Computed values

Q: What does DFT (PBEsol) give for scandium monogermanide (Cmcm, no. 63)?
A: The DOS near E_F (about ±0.2 eV) is 0.501 states/eV per atom, the ħω_p (directional average) is 3.912 eV and the orientation-averaged ρλ product is 15.40 10⁻¹⁶ Ω m².

Q: What does r2SCAN meta-GGA give for nickel monoboride (Cmcm, no. 63) (biaxially strained by +3% in the (001) plane)?
A: The DOS near E_F (about ±0.2 eV) is 0.285 states/eV per atom, the average v_F is 4.614 10⁵ m/s, the ħω_p (directional average) is 4.985 eV, the orientation-averaged ρλ product is 10.82 10⁻¹⁶ Ω m², the strain-induced change in total energy is 19.42 meV atom⁻¹ and the half-trace of the in-plane stress tensor (compression negative) is 12.57 GPa.